When the neutral point defect V_O (next to 1 Hf and 1 Zr) in ZrHf2Ba3O9 [P-3m1] (45-atom cell, from the pure elements) is calculated with SevenNet-0 (machine-learned potential), the defect formation energy is 6.47 eV.

When the neutral point defect Mg_i in ZnCd3Mg2Se6 [Cm] (36-atom cell, from the pure elements) is calculated with GGA-PBEsol, the defect formation energy is 0.65 eV.

When the neutral point defect V_Se (site 3 of 3) in Zn7SSe6 [Imm2] (28-atom cell, from the pure elements) is calculated with MACE-MPA-0 (machine-learned potential), the defect formation energy is 3.56 eV.

When the neutral point defect V_Al (site 4 of 5) in Al7AgCa2 [P4mm] (40-atom cell, from the pure elements) is calculated with SevenNet-l3i5 (machine-learned potential), the defect formation energy is 1.04 eV.

When a neutral Al vacancy (site 2 of 3) in GaAl7As4Sb4 [R3] (32-atom cell, from the pure elements) is calculated with LAK (remark: doubtful: it includes the strain energy of another functional's geometry), the defect formation energy is 1.98 eV.

When a neutral P vacancy in Na4Ag2PSb [Amm2] (32-atom cell, from the pure elements) is calculated with r2SCAN meta-GGA, the defect formation energy is 2.41 eV.

When the neutral point defect Nb_Mo (site 1 of 3) in Al4Mo11Nb [I-42m] (32-atom cell, from the pure elements) is calculated with r²SCAN+SOC (remark: doubtful: it includes the strain energy of another functional's geometry), the defect formation energy is -0.12 eV.

We ran r2SCAN meta-GGA on the neutral point defect V_Sn in SnPdLu [P31m] (27-atom cell, from the pure elements) and found that its defect formation energy is 2.21 eV.

We ran HSE06 hybrid DFT on a neutral Sb vacancy in SrZnSbF [P4/nmm] (32-atom cell, from the pure elements) (remark: doubtful: it includes the strain energy of another functional's geometry) and found that its defect formation energy is 1.96 eV.

We ran GGA-PBEsol on the neutral point defect V_Sb (site 5 of 5) in In6AsSb5 [C2] (36-atom cell, from the pure elements) and found that its defect formation energy is 2.31 eV.

We ran r2SCAN meta-GGA on a neutral In-on-As antisite (site 2 of 2) in In6N3PAs2 [Cm] (36-atom cell, from the pure elements) and found that its defect formation energy is 2.06 eV.

We ran r2SCAN meta-GGA on the neutral point defect V_Cl in MnRbCl3 [Pm-3m] (40-atom cell, from the pure elements) (remark: doubtful: it includes the strain energy of another functional's geometry) and found that its defect formation energy is 4.67 eV.

When the neutral point defect V_Zr in ZrHfN2O [I4mm] (25-atom cell, from the pure elements) is calculated with MACE-MPA-0 (machine-learned potential), the defect formation energy is 9.53 eV.

When the neutral point defect V_H in KHBr2 [P63/mmc] (32-atom cell, from the pure elements) is calculated with HSE06 hybrid DFT, the defect formation energy is 1.19 eV.

We ran HSE06 hybrid DFT on a neutral Se-on-S antisite (site 3 of 4) in Cd8S4SeTe3 [P1] (32-atom cell, from the pure elements) (remark: doubtful: it includes the strain energy of another functional's geometry) and found that its defect formation energy is -0.03 eV.

When the neutral point defect V_Ru in RuCrTa2 [Fm-3m] (32-atom cell, from the pure elements) is calculated with HSE06 hybrid DFT (remark: doubtful: it includes the strain energy of another functional's geometry), the defect formation energy is 3.98 eV.